Simulation summary

r2SCAN ΔSCF predicts that an O atom (neighbours Ga at 1.76 Å (which has 4 O), Ga at 1.79 Å (4 O)) in amorphous InGaZnO4 of low density (5.53 g/cm³) (defect-free, quenched sample 5) (remark: not checked against measurements; a learned potential made the glass) has a core-level O 1s binding-energy shift (relative to its element's mean in the defect-free film) of -0.67 eV.